First-principles data

We ran SevenNet-l3i5 (machine-learned potential) on the neutral point defect Va_{O} (site 6 of 8) in Mg2InAl3O8 (Cm) (56-atom cell, from the pure elements) and found that its defect formation energy is 5.12 eV.
We ran PBE+D3(BJ) on the neutral point defect Va_{Se} in tetradymite-type Sb2SeTe2 (35-atom cell, from the pure elements) and found that its defect formation energy is 2.09 eV.
When a neutral O interstitial in Zr3Ag (Pm-3m) (32-atom cell, Zr-rich) is calculated with MACE-MPA-0 (machine-learned potential), the defect formation energy is -5.17 eV.
We ran r2SCAN on the neutral point defect Va_{Ge} (next to 3 Co and 6 Ti) in Ti3Co3Ge2Si (P3) (27-atom cell, from the pure elements) and found that its defect formation energy is 3.09 eV.
We ran r2SCAN on a neutral C interstitial in Hf2ZrNbN4 (Cmmm) (32-atom cell, from the pure elements) and found that its defect formation energy is 6.55 eV.
When the neutral point defect Sn_{i} in CaZrIn3Sn3 (P4mm) (32-atom cell, from the pure elements) is calculated with PBE, the defect formation energy is 1.68 eV.
We ran MACE-MPA-0 (machine-learned potential) on the neutral point defect H_{i} in ScIn2GaN4 (P3m1) (32-atom cell, from the pure elements) and found that its defect formation energy is 0.64 eV.
When a neutral Al vacancy (site 5 of 5) in WMoAl10 (P312) (36-atom cell, from the pure elements) is calculated with PET-OMAD-S (machine-learned potential), the defect formation energy is 1.62 eV.
When the neutral point defect Va_{Hf} in HfN (hafnium(III) nitride) (P6_3/mmc) (36-atom cell, N-rich) is calculated with PET-OMat-S (machine-learned potential), the defect formation energy is -0.14 eV.
When the neutral point defect Va_{Mn} in MnO (manganous oxide) (R-3m) (28-atom cell, O-rich) is calculated with LAK (remark: doubtful: it includes the strain energy of another functional's geometry), the defect formation energy is -2.22 eV.
When the neutral point defect O_{i} in AlSi2TaO8 (I-4m2) (24-atom cell, from the pure elements) is calculated with LDA, the defect formation energy is 1.81 eV.
When the neutral point defect Be_{Ge} (site 2 of 2) in BeGeAsP (Pm) (32-atom cell, from the pure elements) is calculated with PET-OMat-S (machine-learned potential), the defect formation energy is 0.30 eV.